transition-state theory on ωB97M-V//r²SCAN+rVV10 run on α-cristobalite SiO2(101) with single silanols (one OH per surface Si) at 4.9 per nm², reaction B-O-H* + Hf(NMe2)4 → B-O-Hf(NMe2)3* + HNMe2 (next cycle's ligand exchange; following O-H* + BCl3 → O-BCl2* + HCl and then O-BCl2* + H2O → O-BCl(OH)* + HCl and then O-BCl(OH)* + H2O → O-B(OH)2* + HCl; the grafted B is bonded to one O of the surface), periodic surface cell, 1.63 nm² (remark: r2SCAN+rVV10 missed its lab check on barriers; a lower path may exist; the products lie above the transition state) finished: log10 k (s⁻¹) for barrier crossing from the adsorbed state, 100 °C = 4.9, log10 k (s⁻¹) for barrier crossing from the adsorbed state, 200 °C = 6.5, log10 k (s⁻¹) for barrier crossing from the adsorbed state, 300 °C = 7.5, log10 k (s⁻¹) for barrier crossing from the adsorbed state, 400 °C = 8.3
transition-state theory on rev-vdW-DF2//r²SCAN+rVV10 run on H-covered Si(110) with one adatom bound to each topmost Si, etch step (*Si)SiF3 + HF(g) + NH3(g) → *SiH + NH3(g) + SiF4(g) (HF breaking the last Si-Si back bond, with NH3 as the proton's relay; once the site has reacted with 2 HF), supercell cross-section 1.25 nm² (remark: r2SCAN+rVV10 missed its lab check on barriers) finished: log10 of the rate constant of crossing the barrier in s⁻¹ (from an intermediate, 25 °C) = 6.3, log10 of the rate constant of crossing the barrier in s⁻¹ (from an intermediate, 250 °C) = 9.5, log10 of the rate constant of crossing the barrier in s⁻¹ (from an intermediate, 600 °C) = 11.2
transition-state theory on HSE06-D3(BJ)//r²SCAN+rVV10 run on otherwise H-passivated Si(110) surface, reaction PH3(g) → PH2* + H* (dissociative adsorption; PH2 goes to the Si atom and H to the Ge atom) at two bonded surface atoms (bare Si and bare Ge), periodic surface cell, 1.25 nm² (remark: r2SCAN+rVV10 missed its lab check on barriers) finished: log10 k (s⁻¹) for barrier crossing from the adsorbed state, 1000 °C = 9.8
transition-state theory on HSE06-D3(BJ)//r²SCAN+rVV10 with a CCSD(T) cluster correction run on β-phase Si3N4 (0001) surface functionalized with fluorine at 6.0 atoms/nm² and NH at 6.0 groups/nm², etch step (*N)2(*NH)SiF + HF(g) + NH3(g) → (*N)2SiF2···*NH2 + NH3(g) (HF adding across the Si-N back bond (to *NH), with NH3 as the proton's relay), supercell cross-section 1.50 nm² (remark: r2SCAN+rVV10 missed its lab check on barriers; the products lie above the transition state) finished: log₁₀ of the surface reaction rate constant k (s⁻¹) from the adsorbed state at 25 °C = -10.5, log₁₀ of the surface reaction rate constant k (s⁻¹) from the adsorbed state at 250 °C = -1.3, log₁₀ of the surface reaction rate constant k (s⁻¹) from the adsorbed state at 600 °C = 3.6